Simulation summary

r²SCAN+rVV10 run on W(NtBu)2(NMe2)2 adsorbed on bare α-quartz SiO2(0001), closed by siloxane bridges, coverage 0.70 per nm², intact finished: minimum non-bonding separation of adsorbate H from surface Si = 3.00 Å